Crystal; Symmetry; System; Theory; Remark; Surface energy per unit area [J m-2]
PdCoFe₂(110) surface; P4/mmm; 5.8 Å thick film; DFT (LDA); doubtful: it includes the strain energy of another functional's geometry; 2.54